Relaxed structures from a DFT study of C on In's site at the In core of the 30° Shockley partial in InP (F-43m)

They can include metastable forms and reference structures, such as a clean host or a free molecule. Learned potentials proposed many of the starting structures, and made any amorphous part.

The defect in the dipole's cell (CIn287P288, charge +1), relaxed in r2SCAN:
576
Lattice="22.3452 -20.4671 0.9988 21.172 20.4671 -0.9253 0 0 16.707" pbc="T T T"
P 13.005 9.8 -0.408
In 27.548 7.219 -0.251
P 27.515 9.773 -0.255
In 29.92 10.613 -0.346
In 15.425 10.668 -0.293
P 15.444 13.242 -0.286
P 17.892 6.394 -0.229
P 25.143 6.374 -0.194
In 20.312 7.232 -0.192
P 20.281 9.789 -0.209
In 22.696 10.632 -0.202
P 22.696 13.189 -0.164
In 25.103 14.035 -0.197
In 17.878 14.062 -0.184
In 25.218 3.82 -0.133
P 17.941 16.623 -0.098
P 25.125 16.591 -0.114
In 20.371 17.48 -0.065
In 15.862 0.441 0.037
In 22.965 0.414 0.022
P 13.524 -0.484 0.143
In 28.029 -2.95 0.231
In 13.551 -3.041 0.296
P 30.536 -7.21 0.39
P 33.004 -3.722 0.381
In 11.18 -6.578 0.486
In 32.952 -6.311 0.481
P 11.229 -4.061 0.497
P 8.744 -7.309 0.62
In 6.346 -3.014 0.741
In 35.433 -2.918 0.867
P 6.384 -0.448 0.872
In 4.048 0.467 0.991
P 42.889 -0.425 1.08
In 40.476 0.431 1.125
P 4.404 3.002 1.247
P 35.603 -0.401 1.332
In 6.857 3.832 1.307
P 6.919 6.391 1.421
In 35.919 3.9 1.548
P 9.971 -0.643 1.636
P 35.968 6.444 1.57
In 9.357 7.208 1.615
P 11.891 2.92 1.719
P 33.53 3.098 1.714
In 31.173 7.217 1.666
P 31.147 9.775 1.714
In 11.791 10.677 1.663
In 14.302 3.827 1.845
P 14.242 6.386 1.762
P 28.77 6.377 1.824
In 16.664 7.243 1.844
P 16.644 9.806 1.807
In 26.312 10.626 1.84
In 28.83 3.821 1.894
P 21.524 6.381 1.904
In 23.936 7.225 1.895
P 23.903 9.782 1.884
In 19.068 10.643 1.875
P 19.081 13.203 1.907
P 26.304 13.182 1.877
In 21.499 14.051 1.931
P 31.278 -0.461 2
In 26.635 0.418 2.046
P 19.186 2.979 1.954
P 26.435 2.968 1.955
In 21.599 3.825 1.969
P 21.553 16.61 2.02
In 23.968 17.47 1.998
P 24.222 -0.434 2.1
In 12.243 0.406 2.145
In 19.36 0.429 2.134
In 21.924 -16.62 2.25
P 16.958 -0.427 2.185
P 19.512 -17.484 2.299
P 21.998 -14.062 2.335
In 24.416 -13.211 2.342
In 22.004 -6.387 2.338
P 21.944 -3.831 2.261
In 17.107 -2.982 2.299
In 24.359 -2.986 2.264
In 17.2 -13.189 2.407
P 24.444 -10.651 2.372
P 17.205 -10.637 2.43
In 19.614 -9.789 2.378
In 26.865 -9.806 2.418
P 19.592 -7.234 2.359
P 26.86 -7.246 2.385
In 14.755 -6.412 2.448
P 14.714 -3.854 2.409
P 29.243 -3.836 2.354
In 31.661 -2.956 2.401
In 33.512 0.643 2.379
In 29.279 -6.393 2.461
In 9.963 -3.11 2.48
P 31.725 -10.68 2.558
In 12.378 -9.837 2.563
P 12.361 -7.285 2.608
P 34.162 -7.211 2.597
In 7.538 -6.45 2.716
In 36.598 -6.399 2.822
P 7.559 -3.896 2.779
In 7.812 0.423 2.807
P 36.666 -3.842 2.924
In 39.107 -3.004 3.018
P 2.946 -0.436 3.093
In 0.552 0.437 3.141
P 39.362 -0.456 3.241
In 36.983 0.385 3.37
P 8.129 2.924 3.38
P 37.101 2.964 3.588
In 10.588 3.722 3.746
P 10.58 6.308 3.727
In 34.776 7.276 3.672
In 32.379 3.982 3.815
P 32.352 6.506 3.795
In 12.996 7.212 3.833
P 13.002 9.787 3.769
In 29.94 10.628 3.816
P 17.882 6.387 3.949
In 27.563 7.234 3.914
P 27.53 9.788 3.916
In 15.429 10.634 3.898
P 15.455 13.196 3.921
P 15.527 2.972 3.97
P 30.039 2.964 3.972
In 17.953 3.826 4.026
In 25.223 3.821 4.037
P 25.158 6.377 3.977
In 20.304 7.23 3.986
P 20.279 9.791 3.967
In 22.697 10.639 3.974
P 22.706 13.2 4.012
In 17.88 14.041 4.007
In 25.12 14.053 3.979
In 30.126 0.389 4.124
P 22.822 2.972 4.064
P 17.943 16.599 4.111
P 25.179 16.616 4.063
In 20.363 17.463 4.127
P 27.743 -0.454 4.202
P 20.606 -0.431 4.206
In 15.67 0.426 4.237
In 23.006 0.421 4.183
P 23.121 -17.475 4.334
In 25.545 -16.616 4.341
In 20.731 -2.984 4.344
In 18.319 -16.621 4.401
P 25.624 -14.058 4.435
In 20.8 -13.206 4.432
P 23.21 -7.242 4.436
In 18.385 -6.39 4.45
P 18.328 -3.836 4.381
P 25.569 -3.847 4.376
In 27.986 -2.998 4.413
P 13.228 -0.438 4.37
P 18.392 -14.061 4.478
In 28.05 -13.213 4.502
P 20.815 -10.647 4.465
P 28.088 -10.649 4.517
In 16.007 -9.795 4.53
In 23.229 -9.799 4.458
P 15.982 -7.245 4.521
In 25.629 -6.403 4.461
P 32.992 -3.732 4.546
In 13.48 -2.99 4.476
P 13.607 -10.652 4.626
In 30.516 -9.801 4.629
P 30.533 -7.226 4.566
In 11.119 -6.37 4.67
In 32.951 -6.319 4.659
P 11.062 -3.777 4.689
P 8.742 -7.282 4.79
In 6.429 -3.009 4.911
In 35.455 -2.974 5.016
P 6.714 -0.445 5.001
In 4.263 0.423 5.14
In 33.592 0.657 5.171
P 42.885 -0.446 5.292
In 40.508 0.433 5.365
P 4.434 2.978 5.416
P 35.834 -0.474 5.495
In 6.876 3.81 5.466
P 6.926 6.374 5.587
In 35.958 3.908 5.683
P 35.985 6.45 5.745
In 9.359 7.2 5.786
In 11.791 10.666 5.838
P 11.839 2.885 5.927
P 33.572 3.109 5.88
P 14.227 6.362 5.945
In 31.14 7.296 5.898
P 31.136 9.834 5.914
In 14.272 3.795 6.034
In 28.814 3.834 6.031
P 28.76 6.39 6.003
In 16.653 7.225 6.028
P 16.641 9.79 6.003
In 26.314 10.621 6.012
P 19.192 2.98 6.126
P 26.423 2.971 6.136
In 21.604 3.823 6.142
P 21.528 6.379 6.076
In 23.94 7.222 6.064
P 23.904 9.778 6.056
In 19.066 10.633 6.057
P 19.084 13.194 6.098
P 26.3 13.175 6.056
In 21.502 14.048 6.11
P 31.471 -0.381 6.218
P 21.559 16.608 6.204
In 23.973 17.477 6.165
P 16.984 -0.433 6.284
P 24.167 -0.443 6.31
In 19.382 0.429 6.271
In 26.554 0.419 6.279
In 21.926 -16.614 6.432
P 21.931 -3.836 6.45
In 24.343 -2.995 6.45
P 19.517 -17.478 6.477
P 22.001 -14.057 6.516
In 24.415 -13.2 6.522
P 19.586 -7.233 6.545
In 21.998 -6.391 6.522
P 14.718 -3.855 6.537
P 29.256 -3.822 6.525
In 17.111 -2.985 6.457
In 17.216 -13.182 6.578
P 17.208 -10.631 6.615
P 24.445 -10.643 6.55
In 19.617 -9.788 6.559
In 26.867 -9.801 6.597
P 26.864 -7.239 6.561
In 14.765 -6.41 6.608
In 29.287 -6.386 6.631
In 31.671 -2.915 6.56
In 12.104 0.399 6.566
P 31.724 -10.69 6.735
In 12.38 -9.822 6.705
P 12.366 -7.276 6.702
P 34.159 -7.225 6.774
In 7.537 -6.473 6.905
In 9.928 -3.111 6.92
In 36.595 -6.418 7.01
P 7.531 -3.922 6.998
P 36.653 -3.861 7.111
In 39.091 -3.005 7.209
P 2.976 -0.426 7.203
In 7.673 0.439 7.233
In 0.574 0.435 7.303
P 39.343 -0.455 7.462
In 36.983 0.457 7.563
P 8.085 2.96 7.583
P 9.928 -0.635 7.742
P 37.118 3.004 7.754
In 34.772 7.292 7.839
In 10.557 3.742 7.943
In 32.353 3.936 7.941
P 10.572 6.323 7.909
P 13.003 9.792 7.948
P 32.361 6.471 7.971
In 12.994 7.217 8.011
In 29.922 10.616 8.029
P 15.556 2.976 8.144
P 30.003 3.009 8.141
P 17.893 6.393 8.127
In 27.547 7.228 8.096
P 20.283 9.786 8.146
P 27.515 9.779 8.098
In 15.427 10.65 8.086
In 22.698 10.629 8.149
P 15.448 13.219 8.124
In 30.165 0.464 8.235
P 22.811 2.968 8.246
In 17.969 3.84 8.198
In 25.212 3.82 8.219
P 25.145 6.375 8.159
In 20.313 7.23 8.16
P 22.698 13.186 8.191
In 25.106 14.033 8.156
In 17.879 14.052 8.19
P 25.128 16.589 8.242
P 17.938 16.613 8.302
In 20.368 17.474 8.31
P 20.558 -0.427 8.401
P 27.797 -0.44 8.368
In 15.865 0.441 8.389
In 22.967 0.416 8.393
P 23.128 -17.477 8.512
In 25.554 -16.619 8.506
In 20.714 -2.98 8.529
P 13.526 -0.483 8.496
In 18.349 -16.613 8.586
P 25.625 -14.061 8.605
In 20.806 -13.202 8.614
P 20.821 -10.645 8.643
In 23.234 -9.796 8.639
P 23.218 -7.239 8.614
In 18.371 -6.385 8.632
In 25.635 -6.396 8.637
P 18.305 -3.829 8.563
P 25.577 -3.838 8.553
In 27.993 -2.99 8.58
P 18.398 -14.057 8.656
In 28.055 -13.227 8.671
P 28.086 -10.66 8.693
In 15.992 -9.79 8.708
P 15.963 -7.235 8.704
P 30.521 -7.235 8.741
P 32.961 -3.76 8.708
In 13.553 -3.039 8.651
P 13.581 -10.624 8.804
In 30.512 -9.811 8.805
In 11.182 -6.576 8.845
In 32.939 -6.344 8.832
P 11.23 -4.059 8.853
P 8.746 -7.306 8.981
In 6.349 -3.018 9.094
In 35.402 -3.009 9.18
P 6.386 -0.452 9.231
In 4.051 0.465 9.355
P 42.898 -0.432 9.483
P 35.689 -0.464 9.587
In 40.489 0.424 9.584
P 4.404 3 9.606
In 6.857 3.832 9.663
P 6.919 6.39 9.779
In 33.515 0.652 9.907
In 35.977 3.905 9.856
P 35.973 6.443 9.911
P 9.974 -0.642 9.987
P 33.561 3.126 10.033
In 9.357 7.207 9.973
In 11.793 10.674 10.017
P 11.892 2.92 10.073
P 14.243 6.386 10.117
In 31.167 7.231 10.102
P 31.145 9.786 10.104
In 14.302 3.827 10.199
In 28.798 3.856 10.226
P 28.759 6.403 10.185
In 16.666 7.237 10.205
In 23.934 7.226 10.246
P 16.649 9.798 10.179
P 23.904 9.781 10.236
In 19.073 10.638 10.234
In 26.312 10.626 10.195
P 26.307 13.182 10.231
P 19.184 2.978 10.309
P 26.422 2.97 10.313
In 21.596 3.824 10.325
P 21.523 6.379 10.257
P 19.089 13.197 10.273
In 21.506 14.046 10.289
P 31.352 -0.438 10.377
P 21.56 16.604 10.385
In 23.973 17.468 10.356
P 16.955 -0.428 10.541
P 24.222 -0.433 10.483
In 12.244 0.407 10.498
In 19.357 0.428 10.492
In 26.63 0.423 10.472
In 21.931 -16.621 10.615
P 21.945 -3.83 10.622
In 24.36 -2.985 10.633
P 19.518 -17.485 10.669
P 21.999 -14.062 10.698
In 24.417 -13.21 10.7
P 24.444 -10.649 10.73
In 19.615 -9.79 10.733
P 19.592 -7.234 10.716
P 26.859 -7.241 10.739
In 22.005 -6.386 10.698
P 29.232 -3.827 10.703
In 17.107 -2.982 10.656
In 31.652 -2.978 10.735
In 17.209 -13.189 10.752
P 17.206 -10.638 10.783
In 26.865 -9.803 10.772
In 14.756 -6.412 10.807
In 29.279 -6.392 10.807
P 14.713 -3.854 10.766
In 9.965 -3.109 10.834
P 31.724 -10.681 10.918
In 12.379 -9.835 10.931
P 12.362 -7.284 10.969
P 34.158 -7.214 10.952
In 7.539 -6.449 11.075
P 7.562 -3.895 11.134
In 36.575 -6.351 11.201
In 7.819 0.425 11.16
P 36.591 -3.768 11.33
In 39.055 -2.979 11.385
P 2.953 -0.438 11.461
In 0.561 0.436 11.525
P 39.168 -0.42 11.639
P 8.133 2.927 11.735
In 36.73 0.431 11.838
P 37.088 2.98 11.934
In 34.767 7.228 12.031
In 10.592 3.725 12.101
P 10.584 6.312 12.083
P 13.005 9.794 12.125
In 32.397 3.79 12.227
P 32.379 6.355 12.172
In 13 7.217 12.188
In 29.934 10.635 12.193
P 15.526 2.971 12.325
P 29.995 3.004 12.309
P 17.885 6.381 12.305
P 25.148 6.382 12.334
In 20.306 7.226 12.34
In 27.549 7.24 12.279
P 20.285 9.785 12.323
P 27.525 9.793 12.276
In 22.7 10.635 12.329
In 15.425 10.657 12.254
P 15.448 13.228 12.279
In 25.124 14.051 12.334
P 22.817 2.971 12.42
In 17.953 3.822 12.382
In 25.215 3.828 12.396
P 22.714 13.195 12.367
In 17.878 14.057 12.359
P 25.188 16.613 12.416
In 30.284 0.48 12.524
P 17.927 16.617 12.458
In 20.353 17.468 12.477
P 20.599 -0.436 12.566
P 27.878 -0.415 12.58
In 15.665 0.425 12.592
In 22.995 0.42 12.552
P 23.125 -17.474 12.7
In 25.548 -16.612 12.701
P 18.325 -3.845 12.737
P 25.602 -3.824 12.738
In 20.727 -2.989 12.704
P 13.224 -0.439 12.724
In 18.325 -16.621 12.766
P 18.379 -14.065 12.834
P 25.625 -14.053 12.793
In 20.792 -13.203 12.792
P 20.815 -10.645 12.821
In 23.232 -9.791 12.816
P 23.224 -7.231 12.794
In 18.379 -6.401 12.807
In 25.646 -6.383 12.822
In 13.478 -2.991 12.832
In 28.022 -2.962 12.784
In 28.05 -13.207 12.859
P 28.088 -10.642 12.873
In 15.998 -9.818 12.886
P 15.977 -7.264 12.877
P 30.523 -7.215 12.919
P 32.932 -3.753 12.881
P 13.601 -10.694 12.983
In 30.513 -9.793 12.986
In 11.118 -6.37 13.029
In 32.941 -6.338 13.014
P 11.061 -3.777 13.045
P 8.739 -7.277 13.155
In 6.434 -3.006 13.264
In 35.276 -2.791 13.374
P 6.727 -0.443 13.354
In 4.28 0.426 13.494
P 42.823 -0.436 13.643
In 40.428 0.436 13.716
P 4.443 2.981 13.77
In 6.882 3.817 13.82
P 35.124 -0.149 13.937
P 6.933 6.382 13.94
C 33.537 0.716 14.145
In 35.88 3.743 14.054
P 35.916 6.318 14.102
In 9.364 7.211 14.14
P 33.549 2.549 14.196
In 31.165 7.237 14.247
In 11.798 10.684 14.192
P 11.841 2.886 14.281
P 14.229 6.364 14.299
P 16.645 9.793 14.346
P 31.142 9.787 14.263
P 31.944 -0.129 14.444
In 14.274 3.797 14.388
In 28.801 3.844 14.406
P 21.525 6.378 14.433
P 28.759 6.395 14.357
In 16.654 7.228 14.379
In 23.935 7.224 14.423
P 23.901 9.778 14.414
In 19.069 10.636 14.406
In 26.309 10.621 14.373
P 19.089 13.197 14.44
P 26.299 13.174 14.414
P 19.191 2.977 14.482
P 26.418 2.968 14.486
In 21.602 3.823 14.499
In 21.506 14.049 14.458
P 21.564 16.608 14.543
In 23.977 17.479 14.511
P 16.976 -0.438 14.638
In 19.372 0.426 14.625
In 26.594 0.416 14.63
P 24.194 -0.439 14.656
P 19.505 -17.477 14.843
In 21.919 -16.607 14.79
P 21.939 -3.84 14.804
In 17.105 -2.991 14.811
In 24.353 -2.991 14.808
P 22.001 -14.049 14.871
In 17.154 -13.252 14.935
In 24.419 -13.184 14.877
P 24.462 -10.622 14.904
In 19.592 -9.814 14.914
P 19.58 -7.253 14.899
P 26.911 -7.188 14.917
In 21.994 -6.398 14.876
P 14.713 -3.865 14.891
P 29.364 -3.699 14.887
In 31.816 -2.768 14.94
In 12.104 0.4 14.92
P 17.182 -10.685 14.968
In 26.887 -9.762 14.952
In 14.76 -6.421 14.961
In 29.34 -6.298 14.99
P 31.731 -10.677 15.088
In 12.377 -9.844 15.059
P 12.363 -7.294 15.054
P 34.162 -7.203 15.127
In 7.532 -6.464 15.262
In 36.574 -6.313 15.331
In 9.928 -3.109 15.274
P 7.529 -3.915 15.354
P 36.595 -3.723 15.414
In 39.063 -2.96 15.539
P 2.975 -0.424 15.542
In 0.574 0.438 15.626
In 7.679 0.443 15.587
P 39.146 -0.402 15.764
In 36.718 0.485 15.932
P 8.089 2.964 15.936
P 9.93 -0.634 16.099
P 37.082 3.013 16.152
In 34.753 7.247 16.194
In 10.56 3.746 16.297
In 32.414 3.735 16.262
P 10.575 6.327 16.26
P 32.383 6.321 16.277
In 12.996 7.223 16.363
In 30.346 0.469 16.52
P 15.556 2.976 16.497
P 30.003 2.996 16.485
P 22.815 2.968 16.599
In 17.968 3.841 16.552
P 20.556 -0.43 16.747
P 27.906 -0.406 16.673
P 23.131 -17.474 16.858
In 18.317 -16.611 16.943
In 25.556 -16.613 16.855
P 18.302 -3.836 16.913
P 25.61 -3.821 16.902
In 20.71 -2.984 16.877
P 18.381 -14.057 17.012
P 25.63 -14.054 16.955
In 20.793 -13.2 16.964
In 28.059 -13.216 17.021
P 20.82 -10.643 16.995
P 28.094 -10.647 17.044
In 23.235 -9.79 16.989
P 23.23 -7.231 16.965
In 18.365 -6.395 16.982
In 25.649 -6.38 16.989
In 15.982 -9.811 17.059
P 15.958 -7.252 17.054
P 13.574 -10.662 17.152
In 30.518 -9.79 17.154
